tetragonal TlCuFe2Se2S2 [I-4m2, #119] by r2SCAN → formation energy from the elements -0.44 eV atom⁻¹